Simulation summary

| compound | symmetry | system | functional | remark | top zone-centre optical mode [cm^-1] |
|---|---|---|---|---|---|
| RbAu | Pm$\bar{3}$m | +2.25% biaxial strain in the (001) plane, other dimensions held | PBE | without LO-TO splitting | 54 |
| La2Ag4CaCd | P4/mmm | - | PBE | without LO-TO splitting | 167 |
| Al3GaN4 | Pm-3m | at 3 GPa | PET-OMat-S (machine-learned potential) | without LO-TO splitting | 668 |
| ordered CdS$_{0.5}$Se$_{0.5}$ | P3m1 | -4.5% biaxial strain in the (0001) plane | PBE | without LO-TO splitting | 265 |
| B$_2$NP | P3m1 | - | LDA | without LO-TO splitting | 1000 |
| 6H-CdI$_2$ | P$\bar{3}$m1 | +1.5% biaxial strain in the (0001) plane | PET-OMAD-S+D3(BJ) (machine-learned potential) | without LO-TO splitting | 147 |
| CoNi$_2$Cu$_2$ | I4/mmm | - | MACE-MPA-0 (machine-learned potential) | without LO-TO splitting | 256 |
| Pb$_2$SnS$_3$ | Immm | - | r2SCAN | without LO-TO splitting | 206 |